Simulation summary

BaCeAcN3 [P21/m]
functional: r2SCAN
energy separation ΔE to the next valence band: 0.22 eV

orthorhombic HfSn2 [Cmcm]
functional: r2SCAN
bare intraband plasma frequency ħω_p: 3.56 eV
smallest principal Drude plasma energy ħω_p: 2.31 eV
lowest-energy plasmon: 15.07 eV
total solar absorptance of an opaque surface: 42 %
daylight transmittance of a 10 nm film: 17 %
spectral width of the indefinite-permittivity range: 0.00 eV

rhombohedral Ba3V2Se8 [R-3m]
functional: r²SCAN+rVV10
bulk modulus: 39 GPa

ScNi5Al4 [P4/mmm]
functional: r2SCAN
bulk resistivity times mean free path along the axis where the product is largest: 12.4 ×10⁻¹⁶ Ω m²

tetragonal HfZrPd2Cu2Ga2 [P-4m2]
functional: r2SCAN
cell volume per atom: 15.6 Å³ per atom

monoclinic Rb3LaAc2Te6 [C2/m]
functional: r²SCAN+rVV10
effective mass of electrons: 0.54 mₑ

tetragonal Rb4AuOBr [I4mm]
functional: r²SCAN+rVV10
electron effective mass in the ab plane: 0.49 mₑ

LaScGa2 [Fm-3m]
functional: r2SCAN
average QTAIM charge of La: 1.15 e
average QTAIM charge of Sc: 1.40 e
average QTAIM charge of Ga: -1.27 e

monoclinic Ca4PdAg [C2/c]
functional: r2SCAN
real part of the dielectric function at 633 nm: -10
ε″(633 nm): 6.3

tetragonal CaRh2PdB [P4/mmm]
functional: r2SCAN
R(450 nm): 61 %
R(550 nm): 56 %
R(633 nm): 56 %
R(650 nm): 56 %

rhombohedral YCuSc4S8 [R3m]
functional: r2SCAN
cell volume per atom: 21.8 Å³ per atom

AmVSi2O7 [C2]
functional: r²SCAN+U
density of states effective mass for electrons: 7.2 mₑ
300 K effective density of conduction-band states NC: 4.9e+20 cm^-3
E(next same-spin CB) − E(lowest CB): 0.52 eV
energy of the opposite-spin conduction band minimum above the CBM: 1.85 eV
mh*: 9.0 mₑ
density of states effective mass of holes: 6.3 mₑ

TiRhIr4 [Cmmm]
functional: r2SCAN
ωp: 5.44 eV
√⟨v_F²⟩: 4.32 ×10⁵ m/s
ρλ: 8.06 ×10⁻¹⁶ Ω m²
ħω_p,min: 3.99 eV
highest plasma frequency ωp in any direction: 6.15 eV
ρλ product along the best axis: 6.62 ×10⁻¹⁶ Ω m²

orthorhombic In2SiF6 [Fmmm]
functional: r²SCAN+rVV10 shifted to the HSE06 gap
refractive index along the a axis at 589 nm: 2.11
refractive index nb at 589 nm: 1.84
refractive index for 589 nm light polarised parallel to the c-axis: 1.84

La3Mg3Pd2Au [P-62m]
functional: r2SCAN
theoretical fundamental gap including spin–orbit effects: 0.00 eV

trigonal CoMn2O6 [P-31m]
functional: r²SCAN+U+rVV10 shifted to the HSE06 gap
threshold energy for direct absorption of 1 per micrometer: 2.85 eV
theoretical excess of the optical onset over the energy gap: 0.25 eV
threshold energy for direct absorption of 10 per micrometer: 3.07 eV
direct contribution to the absorption coefficient at 589 nm: 0.00 per μm
maximum theoretical PV efficiency for a 0.5-micrometer-thick absorber (direct absorption only): 5.6 %